Simulation summary

Calculations on TiPt₂Al₅ intermetallic (space group #10) with DFT (PBEsol) yield an elastic Debye temperature of 349.8 K.
Calculations on AgCu₈ intermetallic (space group #148) with EAM (force field) yield an elastic Debye temperature of 220.1 K.
Calculations on tantalum vanadium nitride (Ta₅V₃N₆) (space group #12) with r2SCAN meta-GGA yield an elastic Debye temperature of 548.6 K.
Calculations on Hf2ZrNi4Si4 (space group Immm) with DFT (PBEsol) yield an elastic Debye temperature of 511.3 K.
Calculations on 6H-SiC (space group #186) with r2SCAN meta-GGA yield an elastic Debye temperature of 1192 K. When it is measured, the Debye temperature is 1200 K (6H, 300 K).
Calculations on BaIrGa₂ intermetallic (space group #166) with SevenNet-0 (machine-learned potential) yield an elastic Debye temperature of 144.3 K.
Calculations on potassium lanthanum indium chloride (KLaIn₂Cl₆) (space group #146) with r2SCAN meta-GGA yield an elastic Debye temperature of 99.73 K.
With DFT (PBEsol), we obtain for Zn4SSe2Te (space group Pmm2) an elastic Debye temperature of 273.8 K.
Calculations on wurtzite InP with r2SCAN meta-GGA yield an elastic Debye temperature of 303.3 K. In experiments on InP (sphalerite, F-43m), the Debye temperature is 412 K (140 K, calorimetric, from heat capacity at the stated temperature).
Calculations on TiFeNiGa (space group F-43m) with r2SCAN meta-GGA (remark: not the ground state) yield an elastic Debye temperature of 477.0 K.
Calculations on cesium iridium sulfide (CsIrS₂) (space group #194) with r2SCAN meta-GGA yield an elastic Debye temperature of 287.3 K.
With DFT (PBEsol), we obtain for Co₂Sn₃Pb intermetallic (space group #42) (in the Rh₂Sn₃Pb lattice) an elastic Debye temperature of 239.8 K.
Calculations on ordered Cd₀.₇₅Zn₀.₂₅Se₀.₇₅Te₀.₂₅ (space group #25) with r2SCAN meta-GGA yield an elastic Debye temperature of 194.7 K.
Calculations on barium tungsten titanium oxide (Ba₂WTiO₆) (space group #225) with DFT (PBEsol) yield an elastic Debye temperature of 517.1 K.
Calculations on Ni2In (space group Cmcm) with PET-OMat-S (machine-learned potential) yield an elastic Debye temperature of 294.1 K.
With r2SCAN meta-GGA, we obtain for Nb2Rh2GaBi (space group I-42d) an elastic Debye temperature of 319.0 K.
Calculations on Y4AsC2Se (space group P2/m) with r2SCAN meta-GGA yield an elastic Debye temperature of 390.3 K.
With DFT (PBEsol), we obtain for Ta₂FeZn intermetallic (space group #123) an elastic Debye temperature of 335.9 K.
With GFN1-xTB (tight binding), we obtain for In6P4SbAs (space group C222) an elastic Debye temperature of 193.3 K.
Calculations on MoIrAu intermetallic (space group #11) (in the MoIrNi lattice) with DFT (PBEsol) yield an elastic Debye temperature of 430.6 K.
With HSE12s, we obtain for TaIrNi2 (space group P4/mmm) an elastic Debye temperature of 397.8 K.
With r2SCAN meta-GGA, we obtain for beryllium cadmium telluride (BeCd₆Te₇) (space group #146) an elastic Debye temperature of 177.8 K.
With HSE06 hybrid DFT, we obtain for Zr₂BN (space group #63) an elastic Debye temperature of 630.5 K.
With vdW-DF2, we obtain for B2 PuSe an elastic Debye temperature of 175.4 K.